First-principles data

[r²SCAN] ullmannite-type IrSbSe: electronic permittivity = 15.9, ionic permittivity = 4.51, refractive index = 3.99, birefringence = 0.000, reflectance below the gap = 0.359, electronic polarisability = 12.0 Å³ per formula unit
[r²SCAN] CaGaO(BO3) [Ccc2]: energy above hull = 10 meV/atom, cohesive energy = 5.92 eV/atom, density = 3.26 g/cm³
[HSE06+SOC] LaMg3Sb3 [R-3], electrons: Seebeck coefficient at 600 K (doping 1e+18 per cm³) = -675 μV/K, Seebeck coefficient at 600 K (doping 1e+19 per cm³) = -477 μV/K, Seebeck coefficient at 600 K (doping 1e+20 per cm³) = -280 μV/K, Seebeck coefficient at 600 K (doping 1e+21 per cm³) = -88 μV/K
[r2SCAN and r2SCAN+rVV10] ordered MgTe0.5Se0.5 [Cm]: refractive indices for light polarised (at θ = 36° from z and φ = 180° from x) = 2.161, refractive indices for light polarised (along b) = 2.162, refractive indices for light polarised (at θ = 54° from z and φ = 0° from x) = 2.163